gaseous TeS2⁺ (doublet, rearranged, cation of: tellurium disulfide) was studied in ωB97X-D3(BJ), where its minimum internuclear distance r$_{min}$(Te–S) equals 2.305 Å and its S–Te–S angle equals 55 deg.